First-principles data

crystal & system & theory & mean In–N_ring bond distance [Å] & mean bond length ⟨In–O$_w$⟩ [Å] & no. of H-bonds donated to outer H₂O & number of hydrogen bonds donated to the solute by outer-shell water molecules \\
\hline
[In(C$_2$H$_3$N$_3$)(H$_2$O)$_5$]³⁺ complex in water & octahedral, singlet, ligand bound by 1 ring N, protonated at ring N; ligand, in any protonation state: 1,2,3-triazole & B3LYP-D4/C-PCM with 12 explicit outer waters & 2.259 & 2.202 & 11 & 2 \\